crystal, space group, functional, result
triclinic C₇H₁₃EuN₂O₁₂, "P1̄, triclinic", r2SCAN+rVV10, elastic stiffness C24 2.9 GPa; elastic stiffness C25 1.3 GPa; elastic stiffness C26 -7.6 GPa; elastic stiffness C34 1.6 GPa; elastic stiffness C35 5.2 GPa; elastic stiffness C36 -6.0 GPa
triclinic barium hexafluoroarsenate, "P1̄, triclinic", r2SCAN+rVV10, elastic stiffness C45 3.9 GPa; elastic stiffness C46 -2.0 GPa; elastic stiffness C56 -1.7 GPa
monoclinic C₁₂H₉FN₂O, "Cc, monoclinic", r2SCAN+rVV10, elastic stiffness C11 19.6 GPa; elastic stiffness C12 11.9 GPa; elastic stiffness C13 12.6 GPa; elastic stiffness C22 30.4 GPa; elastic stiffness C23 11.5 GPa; elastic stiffness C33 13.3 GPa
orthorhombic LaY₂Au₂Zn₂Si₄, "Immm, orthorhombic", r2SCAN, elastic stiffness C11 192 GPa; elastic stiffness C12 52.4 GPa; elastic stiffness C13 69.7 GPa; elastic stiffness C22 153 GPa; elastic stiffness C23 63.0 GPa; elastic stiffness C33 199 GPa
tetragonal ZrSnTe, "P4/nmm, tetragonal", r2SCAN, elastic stiffness C11 154 GPa; elastic stiffness C12 65.4 GPa; elastic stiffness C13 46.8 GPa; elastic stiffness C33 169 GPa; elastic stiffness C44 54.9 GPa; elastic stiffness C66 80.9 GPa
triclinic CuPdF₆, "P1̄, triclinic", r2SCAN, elastic stiffness C11 52.8 GPa; elastic stiffness C12 28.4 GPa; elastic stiffness C13 41.4 GPa; elastic stiffness C22 52.2 GPa; elastic stiffness C23 42.2 GPa; elastic stiffness C33 109 GPa
orthorhombic lithium hexafluoroaluminate, "Pna2₁, orthorhombic", r2SCAN, elastic stiffness C44 45.0 GPa; elastic stiffness C55 30.8 GPa; elastic stiffness C66 36.7 GPa
hexagonal Y₃RhGa₅, "P6̄2m, hexagonal", r2SCAN, elastic stiffness C11 159 GPa; elastic stiffness C12 48.6 GPa; elastic stiffness C13 63.4 GPa; elastic stiffness C33 177 GPa; elastic stiffness C44 81.3 GPa
YNiAl11, C2/m, r2SCAN, elastic stiffness C46 -5.7 GPa
monoclinic pentavanadium octasulfide, "C2/m, monoclinic", r2SCAN, elastic stiffness C46 -7.9 GPa
CaRuB, P4/nmm, r2SCAN+rVV10, elastic stiffness C11 147 GPa; elastic stiffness C12 51.7 GPa; elastic stiffness C13 8.6 GPa; elastic stiffness C33 47.2 GPa; elastic stiffness C44 11.2 GPa; elastic stiffness C66 77.5 GPa
CaC8O4F4·4H2O, P21/m, r2SCAN+rVV10, elastic stiffness C44 16.9 GPa; elastic stiffness C55 15.5 GPa; elastic stiffness C66 4.4 GPa; elastic stiffness C15 0.7 GPa; elastic stiffness C25 -8.1 GPa; elastic stiffness C35 4.4 GPa
Zr4Pd7Ga6, Im-3m, r2SCAN, elastic stiffness C11 224 GPa; elastic stiffness C12 114 GPa; elastic stiffness C44 83.1 GPa
monoclinic LaAu₃Si₂, "C2/m, monoclinic", r2SCAN, elastic stiffness C44 20.9 GPa; elastic stiffness C55 53.7 GPa; elastic stiffness C66 22.4 GPa; elastic stiffness C15 -16.5 GPa; elastic stiffness C25 -9.2 GPa; elastic stiffness C35 2.2 GPa
Ba2Hf3S8, C2/m, r2SCAN+rVV10, elastic stiffness C11 83.1 GPa; elastic stiffness C12 28.0 GPa; elastic stiffness C13 45.4 GPa; elastic stiffness C22 83.9 GPa; elastic stiffness C23 47.8 GPa; elastic stiffness C33 95.1 GPa
rhombohedral Pd₂AuIn₄, "R3̄m, rhombohedral", r2SCAN, elastic stiffness C11 93.4 GPa; elastic stiffness C12 86.1 GPa; elastic stiffness C13 78.0 GPa; elastic stiffness C33 139 GPa; elastic stiffness C44 35.5 GPa; elastic stiffness C14 3.0 GPa